DFT results

Within r²SCAN, Ta2RuRh (I4/mmm) (remark: metallic, and in good metals electrons carry most of the heat) is found to have a bulk/shear modulus ratio of 4.07, a longitudinal sound velocity of 4.81 km s⁻¹, a shear wave velocity of 2.07 km s⁻¹, an average acoustic velocity of 2.34 km s⁻¹, a Debye temperature TD of 278 K and a lower limit of lattice thermal conductivity of 0.79 W m-1 K-1.